Calculated properties

Within PBEsol + non-self-consistent spin-orbit coupling on rescaled r²SCAN geometries, a free-standing 1.77 nm thick (111) film of RuSi (Pm-3m) (21 atomic layers, both faces Si-terminated, 300 K, current along [10-1]) (remark: not checked against measurements) is found to have a conductivity normalised by its bulk value at the same constant τ of 0.774.